r2SCAN+rVV10//rev-vdW-DF2 run on Mo(110) with adsorbed Si₂ (remark: the same calculation in rev-vdW-DF2 missed its lab check) finished: E_f (vs. SiH₄(g), H₂(g)) = -2.48 eV
r2SCAN+rVV10//rev-vdW-DF2 run on Ni(cyclo[CCHCHCHCH])(NO) adsorbed on Ni/Si-terminated NiSi(111) (remark: the same calculation in rev-vdW-DF2 missed its lab check; some starts fell apart, so it may be short-lived) finished: formation energy w.r.t. Ni(s) + CH₄(g) + NH₃(g) + H₂O(g) + H₂(g) = 7.63 eV
DD-PBE0 run on nitrogen incorporated in place of oxygen in a low-density amorphous InGaZnO₄ network (mass density 5.53 g/cm³), at an O site originally bonded to Zn at 2.07 Å, In at 2.09 Å, In at 2.15 Å, Zn at 2.17 Å, Fermi level at the conduction band minimum, against ½N2 and ½O2 (remark: a learned potential made the glass; not checked against measurements, and a related check on crystals missed; one site in one model) finished: formation energy at charge +1 = 6.30 eV, formation energy at charge -1 = 3.59 eV
DFT (r2SCAN) run on interstitial F in amorphous In-Ga oxide (In:Ga = 1:1), at a site where it rests at charge -1 as a fluoride ion, with F bonded to In at 2.16 Å, In at 2.18 Å, Fermi level at the conduction band minimum, against ½F2 (remark: a learned potential made the glass; not checked against measurements; one site in one model; includes a lasting rearrangement of the glass) finished: formation energy at charge -1 = -3.28 eV